Computed values

Sn4MgCd3O8, 2D sheet by WC (remark: doubtful: it includes the strain energy of another functional's geometry) => mixing energy relative to isostructural SnCdO2 and SnMgO2 sheets 3.234 meV per atom